Simulation summary

| Formula | Space group | Case | Functional | Remark | Result |
|---|---|---|---|---|---|
| gaseous CoCl2(py) | - | name: dichloro(pyridine)cobalt | binary-encounter-Bethe (BEB) theory on Hartree-Fock orbitals with an ωB97M-V threshold | not checked against measurements; its ionization threshold is unsure; Hartree-Fock's electronic state may differ from DFT's | total electron-impact ionization cross section at 10 eV 0.0560 Å²; total electron-impact ionization cross section at 12 eV 0.551 Å²; total electron-impact ionization cross section at 15 eV 2.87 Å²; total electron-impact ionization cross section at 20 eV 6.92 Å²; total electron-impact ionization cross section at 30 eV 13.0 Å²; total electron-impact ionization cross section at 50 eV 18.5 Å² |
| cubic W | Im-3m, No. 229 | N interstitial, ground-state configuration along the migration path | RPBE | the same calculation in PBEsol missed its lab check | lowest principal value of the elastic dipole (positive if it expands the crystal) 7.8 eV; middle principal value of the elastic dipole (positive if it expands the crystal) 7.8 eV; highest principal value of the elastic dipole (positive if it expands the crystal) 27.4 eV |
| amorphous InGaZnO4 of low density (5.53 g/cm³) | - | Zn atom (bonded to 4 O at 1.87 to 2.15 Å), defect-free, quenched sample 7 | r2SCAN with semicore states | such values missed their lab check; a learned potential made the glass | quadrupole coupling C_Q of ⁶⁷Zn -32.5 MHz |
| the gas-phase dissociation SiCl(NMe2)3⁺ → Si(NMe2)3⁺ + Cl | - | - | ωB97M-V//ωB97X-D3(BJ) | not checked against measurements | dissociation energy at 0 K 2.35 eV |
| CH3 on Rh(111) | - | - | detailed balance with unit sticking on optB88-vdW//rev-vdW-DF2 | the same calculation in rev-vdW-DF2 missed its lab check on binding energies | log10 of the desorption rate constant in s⁻¹ (200 °C) -4.2; log10 of the desorption rate constant in s⁻¹ (300 °C) -0.6; log10 of the desorption rate constant in s⁻¹ (400 °C) 1.9 |
| aqueous-phase [Bi(H2O)8]3+ | - | singlet, square-antiprismatic coordination | B3LYP-D4/C-PCM with no outer waters | - | shortest bond length from Bi to water 2.504 Å; longest bond length from Bi to water 2.530 Å |
| gas-phase ligand exchange between SiH2Cl2 and AlCl3 to form SiHCl3 and AlHCl2 | - | - | ωB97X-D3(BJ) | - | reaction entropy at 298 K and 1 bar 2.6 J/(mol K); zero-point contribution to the reaction enthalpy -3.3 kJ/mol |
| dissociative ionization of gaseous CF3CF2CHF2 into CHF2CFCF3 + F⁺ + 2 e⁻ by electron impact | - | parent molecule: 1,1,1,2,2,3,3-heptafluoropropane | ωB97M-V//ωB97X-D3(BJ) | - | thermochemical threshold energy at 0 K 22.41 eV |
| bare m-HfO2(-111) surface | - | F atom (bonded to S, and to Hf of the surface) of intact adsorbed SF6, coverage = 0.76/nm2 | r2SCAN ΔSCF on r2SCAN+rVV10 geometries | not checked against measurements | initial-state part of the F 1s shift (relative to F bonded to S in gaseous SF6) 0.89 eV |
| rutile-structured TiO2 with Ti-site co-substitution of 1 Y and 1 P per 8-f.u. supercell | - | lowest in energy of the arrangements tried, relaxed to σ_ij = 0, P1 space group, indexed on the ideal rutile cell with a ≤ b | DFT-LDA | not checked against measurements; the cell is polar, so this may be a frozen ferroelectric's response; undoped rutile TiO2 comes out much too soft; includes local shifts around the defects | ionic polarization from formal charges 33.2 μC/cm² |
| diamond cubic Si | Fd-3m | Ta on Si's site, in its lowest form at each charge | DD-r2SCAN | - | lowest principal value of the elastic dipole (positive if it expands the crystal) (charge 0) 5.2 eV; middle principal value of the elastic dipole (positive if it expands the crystal) (charge 0) 5.2 eV; highest principal value of the elastic dipole (positive if it expands the crystal) (charge 0) 8.5 eV |
| a free-standing (001) film of 6 cation layers cut from tetragonal (P42/nmc) ZrO2 | - | indexed on a 3.6 × 3.6 × 5.2 Å cell, at -1.5% biaxial strain, bare | one-shot HSE06 on r2SCAN+rVV10 orbitals and geometries | not checked against measurements; the k-mesh can miss a band edge | ionisation energy (mean of both faces) 8.57 eV; electron affinity (mean of both faces) 3.28 eV; theoretical band gap (counting any surface states) 5.29 eV |